Computed values

Q: What does BEEF-vdW give for tetragonal F7NbSc in P4_2nm, No. 102?
A: The mean atomic volume is 14.3 Å3/atom.

Q: What does PET-MAD corrected by r2SCAN, by classical dynamics give for LaBiMg6O9 in P-1 (element: O, temperature: 1200, vacancies: 2)?
A: The log10 of the O tracer diffusion coefficient (or its upper bound) at 1200 K with 2% O vacancies, from MD with a DFT-corrected potential is -6.56 cm²/s and the log₁₀ σ_O (ionic, 1200 K, 2% of O sites vacant, MD with DFT-corrected potential, value or upper limit) is -1.02 S/cm.

Task: estimate the r2SCAN+rVV10 result for La4PoTe5 in Pmc21.
Answer: D_calc 6.73 g/cm³, energy above the lowest-energy combination of other phases 3 meV/atom and cohesive energy of the solid 5.02 eV per atom

Q: What does r2SCAN+rVV10 give for rhombohedral AlNi2Se4 in R-3m, No. 166?
A: The formation enthalpy is -0.56 eV per atom.

Task: estimate the revTPSS result for tetragonal dinickel germanide in P4/nmm, No. 129.
Answer: D_calc 8.84 g/cm³ and density of states at the Fermi level 0.28 per eV per atom

Q: What does r2SCAN+rVV10 give for trigonal HfMgSc2Te6 in P-31c, No. 163?
A: The theoretical smallest direct gap is 1.21 eV.

Q: What does r2SCAN+rVV10 give for Tl2TeCl6 in Fm-3m?
A: The formation enthalpy is -1.03 eV per atom.

Q: What does DD-r2SCANH with spin-orbit coupling give for monoclinic Al6Lu4MgO16 in C2/m, No. 12?
A: The theoretical band gap Eg is 7.28 eV.

Task: estimate the DFT (r2SCAN) result for the (10-12) surface of Lu2YN3 in P-3m1.
Answer: ionization energy 3.26 eV

Task: estimate the DFT (r2SCAN) result for Ho2Ge2O7 in Fd-3m.
Answer: rigidity modulus 128 GPa and E-modulus 323 GPa

Task: estimate the DFT (r2SCAN) result for Ta14TlGa3SnC10 in P3m1.
Answer: total magnetic moment per atom 0.00 μ_B/atom

Q: What does DFT (r2SCAN) give for a (211)-oriented cubic Ga6IrNa4Pt6 surface in Im-3m, No. 229?
A: The γ_surf is 0.91 J/m^2.